1. Fe₄Co₃Ni intermetallic in I4/mmm, lattice parameters set to Fe₄Ir₃Ni values: SOGGA11 magnetic moment 1.97 Bohr magnetons per atom
2. CoB₂PbO₆ in R3̄: DFT (r2SCAN) magnetic moment 0.30 Bohr magnetons per atom
3. CrMn₂Cu intermetallic in Fm3̄m: MS-B86bl (remark: doubtful) magnetic moment 1.10 Bohr magnetons per atom
4. WFeRu₆ intermetallic in P4/mmm, applied [001]–[110] shear of +3.38%: DFT (r2SCAN) (remark: not the ground state) magnetic moment 0.00 Bohr magnetons per atom
5. Pt3PdFe4 in P4mm: DFT-PBEsol magnetic moment 1.59 Bohr magnetons per atom
6. Sr₂CoZnO₂Te₂ in P3m1: PBEsol+SOC magnetic moment 0.34 Bohr magnetons per atom
7. Ti₅MoCu₄ intermetallic in P4/mmm, lattice parameters set to Ti₅MoRu₄ values: DFT (r2SCAN) magnetic moment 0.33 Bohr magnetons per atom
8. CuFeCl₃I in P1: DFT-PBEsol (remark: not the ground state) magnetic moment 0.83 Bohr magnetons per atom
9. ZrRuCoGe (zirconium ruthenium cobalt germanide) in P4̄3m: TM magnetic moment 0.25 Bohr magnetons per atom
10. Y2CoNi4Si3 in P-4m2: SOGGA magnetic moment 0.21 Bohr magnetons per atom
11. CoNi₂ intermetallic in C2/m, -1% [010] uniaxial strain: DFT-PBEsol magnetic moment 0.96 Bohr magnetons per atom
12. Ti₈Co₃Cu₅ intermetallic in P4mm: hybrid DFT (HSE06) magnetic moment 0.29 Bohr magnetons per atom
13. rambergite (manganese monosulfide), at a pressure of 1.5 GPa: DFT (r2SCAN) (remark: not the ground state) magnetic moment 2.50 Bohr magnetons per atom
14. Fe7Ni2 in P-3m1, +2.4% biaxial strain in the (0001) plane: DFT (r2SCAN) magnetic moment 2.40 Bohr magnetons per atom
15. Co₂PdFe₄ intermetallic in I4mm, (110) in-plane biaxial strain of +1.6%: DFT-PBEsol magnetic moment 2.04 Bohr magnetons per atom
16. Mn₂₃C₆ (manganese carbide) in Fm3̄m: GAM (remark: doubtful) magnetic moment 0.74 Bohr magnetons per atom
17. ScCu₂O₄ (scandium copper oxide) in I4₁/a: v2-sregTM magnetic moment 0.14 Bohr magnetons per atom
18. neptunyl(VI) fluoride in R3̄m: r2SCAN+D3(BJ) magnetic moment 0.20 Bohr magnetons per atom
19. MoCrPt₆ intermetallic in P4/mmm, (100) biaxial strain, ε_∥ = +3%, ε_⊥ = 0: DFT-PBEsol magnetic moment 0.53 Bohr magnetons per atom
20. Fe3CoPdMn in P3m1, at 20 GPa: DFT (r2SCAN) magnetic moment 2.30 Bohr magnetons per atom
21. Hf₂Ir₂Co₂InSn in P4̄m2, lattice parameters set to Hf₂Ir₂Co₂ZnIn values: DFT (r2SCAN) magnetic moment 0.38 Bohr magnetons per atom
22. Co₃Al₂Se₆ (cobalt aluminum selenide) in R3, ↑↑↓: WC magnetic moment 0.20 Bohr magnetons per atom
23. FeGe2F6 in P-1, -2% biaxial strain in the (001) plane: vdW-DF-C09 magnetic moment 0.44 Bohr magnetons per atom
24. FeCuGa₂ intermetallic in P4/mmm, -1.2% [001] uniaxial strain: DFT (LDA) (remark: doubtful: it relaxed to a cell whose proportions differ from the given one's by over 8%) magnetic moment 0.00 Bohr magnetons per atom
25. RbCaVI2Cl4 in C2, spins ferromagnetic: DFT-PBEsol magnetic moment 0.22 Bohr magnetons per atom
26. HMnOF in Cmc21: DFT-PBEsol magnetic moment 0.00 Bohr magnetons per atom
27. FeCo₂Pt₃ intermetallic in Cm: DFT-PBEsol magnetic moment 1.21 Bohr magnetons per atom
28. FeNi₂Te₄ (iron nickel telluride) in C2/m, (100) in-plane biaxial strain of +1%: DFT-PBEsol magnetic moment 0.09 Bohr magnetons per atom
29. silver hexachlororhenate(IV) in Fm3̄m: MVS magnetic moment 0.33 Bohr magnetons per atom
30. CrPtF6 in P-1, spins alternating (001) planes: HISS magnetic moment 0.12 Bohr magnetons per atom
31. Co2Cu5Al in R-3m, -1.5% uniaxial strain along [0001]: DFT-PBEsol magnetic moment 0.38 Bohr magnetons per atom
32. B2 iron monoaluminide, (111) biaxial strain, ε_∥ = +1.6%, ε_⊥ = 0: r2SCAN+SOC (remark: doubtful: the run may have ended in a false, metastable or unconverged electronic or spin state) magnetic moment 0.91 Bohr magnetons per atom